BrI [F-43m]
functional: DFT (LDA)
density of states within about 0.2 eV of the Fermi energy: 2.561 states/eV per atom
avg. Fermi velocity v<sub>F</sub>: 2.133 10⁵ m/s

Zr2S [P63/mmc], at 5 GPa
functional: rev-vdW-DF2
density of states within about 0.2 eV of the Fermi energy: 0.422 states/eV per atom

ScAg<sub>5</sub>As [No. 123], biaxial ε<sub>∥</sub> = +1%, (001) plane
functional: DFT-PBEsol
density of states within about 0.2 eV of the Fermi energy: 0.512 states/eV per atom
E<sub>strain</sub>: 0.690 meV per atom
⟨σ<sub>∥</sub>⟩ (tension positive): 0.687 GPa

HgSnBi2 [Fm-3m]
functional: rev-vdW-DF2
remark: doubtful
density of states within about 0.2 eV of the Fermi energy: 0.645 states/eV per atom
avg. Fermi velocity v<sub>F</sub>: 8.370 10⁵ m/s

Ir<sub>2</sub>Pt<sub>7</sub> [No. 162]
functional: MS-PBEl
density of states within about 0.2 eV of the Fermi energy: 1.569 states/eV per atom

CdO [Fm-3m]
functional: v2-sregTM
density of states within about 0.2 eV of the Fermi energy: 0.208 states/eV per atom
avg. Fermi velocity v<sub>F</sub>: 2.156 10⁵ m/s

Ta6Mo [I4/mmm]
functional: DFT-HSE06
density of states within about 0.2 eV of the Fermi energy: 0.918 states/eV per atom

Ba<sub>3</sub>SiAlSn<sub>2</sub> [No. 44]
functional: DFT-PBEsol
density of states within about 0.2 eV of the Fermi energy: 0.528 states/eV per atom
G<sub>VRH</sub>: 20.85 GPa
Young's modulus (Voigt–Reuss–Hill average): 52.35 GPa
Voigt-Reuss-Hill Poisson ratio ν<sub>VRH</sub>: 0.256
v<sub>L</sub> (polycrystal): 3.546 km/s
polycrystalline transverse sound velocity: 2.032 km/s

ZnCu4In [F-43m], on the lattice of MgCu4In
functional: DFT (LDA)
density of states within about 0.2 eV of the Fermi energy: 0.422 states/eV per atom

Nb<sub>6</sub>NiBi<sub>2</sub> [No. 189]
functional: DFT (LDA)
density of states within about 0.2 eV of the Fermi energy: 0.912 states/eV per atom

ScGe<sub>3</sub> [No. 63]
functional: optB88-vdW
density of states within about 0.2 eV of the Fermi energy: 0.347 states/eV per atom

Mo<sub>2</sub>SnSe<sub>6</sub> [No. 8], biaxial ε<sub>∥</sub> = -2.4%, (001) plane
functional: rev-vdW-DF2
density of states within about 0.2 eV of the Fermi energy: 0.333 states/eV per atom
E<sub>strain</sub>: 7.884 meV per atom
⟨σ<sub>∥</sub>⟩ (tension positive): -2.257 GPa